Task: estimate the r2SCAN meta-GGA result for an O atom (neighbours Ga at 1.82 Å (which has 4 O), Zn at 1.98 Å (4 O), Zn at 1.99 Å (4 O); 2.93 Å from the defect) at an O vacancy holding one H (charge -1; as H on metal; the missing O was bonded to 1 In, 1 Ga and 2 Zn; nearest metals Zn at 1.6 Å, In at 1.6 Å, Zn at 2.1 Å, Zn at 2.4 Å and Ga at 2.9 Å) in amorphous indium gallium zinc oxide with an atomic ratio of In:Ga:Zn = 1:1:4 (remark: such values missed their lab check; a learned potential made the glass; it may ionize in a larger cell; metals trap two of the electrons, and in HSE06 such forms are almost never as stable as charge +1; the sign means little, as η is near 1).
Answer: ¹⁷O quadrupolar coupling constant C_Q -3.50 MHz and quadrupolar asymmetry parameter ηQ 0.96

Task: estimate the ωB97M-V/SMD//B3LYP-D4 result for the aqueous cleavage of the Ta-O bond of TaO(OH)2-OTaO(OH)2 (a cluster model of Ta2O5) by acetic acid (3 further explicit waters, etchant at 1 mol/L, a path on which the metal first binds the new group) (remark: this method missed its lab check; the change with temperature is unreliable; the metal has fewer neighbors than in many solids, so may react far more easily than its film; the metal may hold too few waters; ωB97M-V's barriers on metals are below measured ones; forms with a further bridge, which can be much lower, were left out).
Answer: activation free energy at 80 °C (largest rise from the reactants or any earlier minimum) 78.0 kJ/mol and log10 of the reaction rate per bond in 1/s from the Eyring equation at 80 °C with 1 M etchant 1.3

Q: What does ωB97M-V//ωB97X-D3(BJ) give for the gas-phase ion-pair formation e⁻ + SiCpMe2 → SiMe2⁺ + Cp⁻ + e⁻ (remark: not checked against measurements)?
A: The reaction threshold energy from thermochemistry at 0 K is 7.82 eV.

Q: What does r2SCAN+rVV10 give for one Ne atom in vitreous Al2O3 (single-cell bottleneck in a ring containing 4 aluminum and 4 oxygen atoms, center-to-nearest-atom distance 1.62 Å in the pristine glass, closest approach 2.19 Å between Ne and O) (remark: not checked against measurements; a learned potential made the glass; bonds of the glass change)?
A: The activation energy of permeability (peak of the lowest-barrier path across the glass, gas-phase reference) is 2.83 eV, the energy barrier for diffusion along the easiest path through the glass (highest point minus lowest-energy site) is 2.62 eV and the zero-point energy (ZPE) correction to the energy barrier for permeation is 0.05 eV.

Task: estimate the r2SCAN meta-GGA result for an O atom (bonded to 2 In and 1 Ga; 2.71 Å from the defect) at an O vacancy holding one H (charge +1; as H on metal; the missing O was bonded to 1 In and 2 Ga; nearest metals Ga at 1.9 Å, Ga at 2.0 Å, In at 2.3 Å, In at 3.3 Å and Ga at 3.5 Å) in amorphous In-Ga oxide (In:Ga = 1:2) (remark: such values missed their lab check; a learned potential made the glass).
Answer: ¹⁷O quadrupolar coupling constant C_Q 4.03 MHz and quadrupolar asymmetry parameter ηQ 0.35

Task: estimate the a collision-limit estimate on CCSD(T)//PBE0-D3(BJ) result for the gas-phase reaction HfCl3Br → HfCl2Br + Cl (remark: not checked against measurements).
Answer: upper limit of log10 k∞ (k∞ in s⁻¹) at 200 °C -38.0, upper limit of log10 k∞ (k∞ in s⁻¹) at 300 °C -28.4 and upper limit of log10 k∞ (k∞ in s⁻¹) at 400 °C -21.6

Q: What does r2SCAN+rVV10 give for the etch step CH2F2(g) → CH2F (on 1 N) + F (on 1 Si) (CH2F2 breaking its C-F bond) on clean (0001) face of beta-Si3N4 (1.50 nm² surface cell) (remark: the surface is metastable, as it has a lower form)?
A: The position of the slab's highest filled level prior to reaction, with the vacuum level set to zero is -6.21 eV, the E_LUMO (slab, before reaction, vs. vacuum) is -3.33 eV and the transition-state shift in the cell's outward dipole moment, referenced to the surface before the step is 0.42 e Å.

Task: estimate the r2SCAN with semicore states result for an O atom (bonded to 3 In and 1 Ga at 1.93 to 2.30 Å) in amorphous indium gallium zinc oxide with an atomic ratio of In:Ga:Zn = 4:1:1 (non-defective cell, melt-quench realization 1) (remark: such values missed their lab check; a learned potential made the glass; the sign means little, as η is near 1).
Answer: ¹⁷O quadrupolar coupling constant C_Q 1.62 MHz

Task: estimate the HSE06 hybrid DFT result for a F dopant on an O site adjacent to a H interstitial defect in cubic yttria (lowest formation energy configuration for each q) (remark: the pair may not be bound; not checked against measurements).
Answer: defect relaxation volume in charge state +2 at EF = E_VBM 5.0 Å³, relaxation volume of the defect with charge +2, electron chemical potential at the CBM 14.3 Å³, min. slope of formation energy vs. (001) biaxial tensile strain across orientational variants of the defect, q = +2, EF = VBM -71 meV/%, maximum dE_f/dε over defect orientations for biaxial tensile strain in the (001) plane, q = +2, EF at the VBM -16 meV/%, dE_f/dε for uniaxial stress ∥ [110] (ε > 0 in tension, q = +2, EF = E_VBM, min. over orientations) -36 meV/% and max ∂E_form/∂ε for [110] uniaxial stress, tension positive, maximum taken over orientations, charge state q = +2, εF = VBM 7 meV/%

Q: What does rev-vdW-DF2 give for Hf(NH)I(ads) → HfNI(ads) + H(ads) on HfN(100) with mixed Hf/N termination (remark: this method missed its lab check; the program warned about an electronic state; the barrier may be too low, as DFT didn't follow the whole path)?
A: The reaction barrier measured from the adsorbed reactant is 1.07 eV.

Q: What does DFT-LDA give for the polar Pca2₁ phase of ZrO2 with 12.5 cat.% Ga and 12.5 cat.% Ta (stress-free, one Zr24Ga4Ta4O64 SQS, monodomain, 1 = long axis, 3 = polarization direction with fluorite as the nonpolar reference) (remark: not checked against measurements; linear only in small strains)?
A: The piezoelectric stress coefficient e31 is -2.53 C m⁻², the piezoelectric stress coefficient e32 is -2.42 C m⁻², the piezoelectric stress coefficient e15 is -0.35 C m⁻² and the piezoelectric stress coefficient e24 is 1.03 C m⁻².

Q: What does DFT (PBEsol) give for a 6-atom Ti cluster on bare TiN(111), ending in Ti (lowest-energy isomer identified, without surface reaction) (remark: the same calculation in r2SCAN+rVV10 missed its lab check; includes a change of the slab's own moment; a larger cell may hold a lower, longer shape; the slab's magnetism may be an artefact)?
A: The detachment energy of one atom to an isolated adatom is 0.55 eV.